{"formula": "monoclinic HfO2", "sg": "P21/c", "case": "interstitial N next to interstitial N, charge +1, spin 1/2, about C1 symmetry, nucleus: Hf with 7 O at 2.05 to 2.36 Å and 1 N at 2.31 Å, 3.35 Å from the atom with the most spin", "xc": "HSE06", "remark": "this charge is never the stable one; the isotropic part lacks core polarization", "isotropic ¹⁷⁷Hf hyperfine coupling a [MHz]": 11.9, "axial ¹⁷⁷Hf hyperfine coupling b (A∥ = a + 2b) [MHz]": 1.23}